Computed values

DFT (LDA) run on TiVRu4Ni2 [Cmmm, no. 65] (remark: doubtful: it includes the strain energy of another functional's geometry) finished: ΔH_mix relative to VRu2Ni (P4/mmm) and TiRu2Ni (P4/mmm) = -2.778 meV per atom